{"formula": "Fr₄SnTe₄", "sg": "P-43n", "xc": "r2SCAN+rVV10", "formation energy [eV/atom]": -1.01}
{"formula": "MgCdAs₈", "sg": "P-1", "case": "(011) face", "xc": "r2SCAN+rVV10", "work function φ [eV]": 4.55}
{"formula": "Cr2InC", "sg": "P63/mmc", "xc": "r²SCAN", "maximum on-site magnetic moment [Bohr magnetons]": 2.07, "volume magnetization μ0M [T]": 0.00, "absolute spin polarisation at the Fermi level [%]": 0.00, "energy advantage of parallel spin alignment over the best alternative arrangement [meV per magnetic atom]": -147}
{"formula": "Li6TiSi", "sg": "P-4m2", "xc": "r²SCAN", "net spin moment [μB per atom]": 0.00}
{"formula": "Al2Ti3O5", "sg": "P-1", "xc": "r2SCAN+U", "atomic volume [Å³ per atom]": 10.8}
{"formula": "Co₈Si", "sg": "I4/mmm", "case": "(301) face", "xc": "r²SCAN", "surface energy [J/m²]": 2.12}
{"formula": "RuInAs₂", "sg": "Pmn2₁", "xc": "PET-MAD, harmonic, on a structure that the potential relaxed and DFT didn't", "lowest Γ-point optical phonon frequency from a machine-learned potential (negative if imaginary) [1/cm]": 4, "maximum phonon frequency at Γ from a machine-learned interatomic potential (no NAC) [1/cm]": 311, "MLIP-predicted frequency of the softest cell-doubling mode (negative for an unstable mode) [1/cm]": 2, "largest imaginary phonon frequency from a machine-learning potential (given as negative, 0 if none) [1/cm]": 0, "highest phonon frequency from a machine-learned interatomic potential [1/cm]": 311, "mean phonon frequency ⟨ω⟩ (MLIP) [1/cm]": 165}
{"formula": "Li2MoTe3", "sg": "C2/m", "xc": "r²SCAN", "net spin moment [μB per atom]": 0.00}